First-principles data

| formula | symmetry | theory | density [g/cm³] | energy above competing phases [meV/atom] | cohesive energy [eV/atom] | states at Fermi level [per eV per atom] |
|---|---|---|---|---|---|---|
| ordered In₀.₅Ga₀.₅Sb₂ | F222 | r2SCAN+rVV10 | 5.96 | 178 | 2.77 | 0.24 |